{"formula": "ferroelectric lithium tantalate", "sg": "No. 161", "case": "lithium-site manganese (Mn_Li)", "xc": "DD-RSH-CAM", "remark": "this charge state isn't settled", "nearest-neighbour Mn–O distance, charge state +6 [Å]": 1.83, "distance of the Mn atom from the lattice site, charge +6 [Å]": 0.46, "nearest-neighbour Mn–O distance, charge state +5 [Å]": 1.83, "distance of the Mn atom from the lattice site, charge +5 [Å]": 0.42, "nearest-neighbour Mn–O distance, charge state +4 [Å]": 1.83, "distance of the Mn atom from the lattice site, charge +4 [Å]": 0.37}